DFT results

According to PBEsol, CSSc2 (R3m) (under biaxial strain of +2% in the (0001) plane) has an E_strained − E_unstrained of 10.43 meV atom⁻¹ and a mean in-plane stress (negative in compression) of 5.694 GPa.